{"formula": "NiTaCs2Te4", "sg": "C2/c, monoclinic", "case": "(001) surface", "xc": "r²SCAN+rVV10", "ionization potential [eV]": 3.85}
{"formula": "Mg2CaAs2", "sg": "P-3m1, trigonal", "case": "(10-11) surface", "xc": "r²SCAN+rVV10", "ionization potential [eV]": 4.00}